DFT results

Crystal; Symmetry; Method; Remark; Formation energy [eV/atom]
Ta6NbC7; R-3m; revTPSS; doubtful: it includes the strain energy of another functional's geometry; -0.72
Y2Sc4AlGaN8; P1; WC; doubtful: it includes the strain energy of another functional's geometry; -1.58